Calculations on a Sb-for-Zr substitution in baddeleyite (zirconium oxide) (charge +1, atom: Zr with 7 O at 2.04 to 2.26 Å, 3.9 Å from the defect) with r²SCAN yield a Bader charge of Zr (ground state) of 2.67 e and a change in the Bader charge of Zr (from the perfect crystal) of 0.01 e.